First-principles data

Formula; Symmetry; Functional; Remark; Crystal density [g/cm3]; observed
Sr2Cu3SnGe4; P-4m2; r2SCAN meta-GGA; -; 6.46; -
Bi2Se3; C2/m; r2SCAN+rVV10; -; 7.31; Bi2Se3 (R-3m): density 7500 kg/m³, or 7.5 g/cm³
La4Mg3Pd; P4/mmm; r2SCAN meta-GGA; -; 5.15; -
Fe2MnGa; P4/mmm; r2SCAN meta-GGA; -; 7.78; -
orthorhombic AgTaO3; Cmcm; r2SCAN meta-GGA; -; 9.23; AgTaO3 (perovskite type): density 9.244 g/cm³ (X-ray cell volume)
CaCoAs2; P4/nmm; r2SCAN meta-GGA; -; 5.43; -
La6Co2Al; Immm; r2SCAN meta-GGA; -; 6.37; -
Ti(SO4)2; R3; r2SCAN meta-GGA; -; 2.66; -
KAg2NbSe4; Ama2; r2SCAN+rVV10; -; 4.75; -
La3SnO6; Cmc2_1; r2SCAN meta-GGA; -; 6.36; -
Ag3RuO4; P4_122; r2SCAN meta-GGA; -; 7.60; -
AgTeS; P1; r2SCAN+rVV10; -; 6.13; -
Zn2NiTeO6; C2/c; r2SCAN+U; elastically unstable; 6.32; -
CoRh4CuGa2; P4/mmm; r2SCAN meta-GGA; -; 10.7; -
Ni7P4; P-6m2; r2SCAN meta-GGA; -; 7.12; -
Ge3As2Se6; R-3m; r2SCAN+rVV10; -; 5.67; -
Ba2SrTi2O7; I4/mmm; r2SCAN meta-GGA; -; 5.69; -
BaYBSe4; P2_1/m; r2SCAN+rVV10; -; 5.26; -
Sr3LaTa3O12; R3m; r2SCAN meta-GGA; -; 7.57; -
Ti3Pd2Zn2; R-3m; r2SCAN meta-GGA; -; 7.69; -
Ag4Cu2F9; C2/c; r2SCAN meta-GGA; -; 5.78; -
W2MoTe4Se2; P-6m2; r2SCAN+rVV10; -; 8.46; -
K3FeF6; Fm-3m; r2SCAN+U; -; 2.81; -
CuGaZrS3; Cmcm; r2SCAN meta-GGA; -; 4.46; -
MgMn5Cr(PO4)6; P1; r2SCAN+U; -; 3.41; -
Cr2ZrO8; P-3m1; r2SCAN+rVV10; -; 3.57; -
CsU2O4F5; Cmcm; r2SCAN meta-GGA; -; 5.55; -
Ba2Au3In4Sb; P-4m2; r2SCAN meta-GGA; -; 8.75; -
Ag3NbF8; C222; r2SCAN+rVV10; -; 4.23; -
NiPt5Ag2; I4/mmm; r2SCAN meta-GGA; -; 17; -
Sc2RuPdGa4; Amm2; r2SCAN meta-GGA; elastically unstable; 7.16; -
C4H6CuN3; I-42d; r2SCAN+rVV10; -; 2.17; -